First-principles data

r²SCAN run on Ag3(O2)F2 [C2/m] finished: magnetization = 0.12 T, spin polarisation at the Fermi level = -88 %
r²SCAN run on Ni12Al4C [P4/mmm] finished: magnetization = 0.13 T, spin polarisation at the Fermi level = -25 %
r²SCAN run on Mn4Ni15In [P4/mmm] finished: magnetization = 1.18 T, spin polarisation at the Fermi level = -35 %
r²SCAN run on CoPd2Pt8 [C2/m] finished: magnetization = 0.34 T, spin polarisation at the Fermi level = -12 %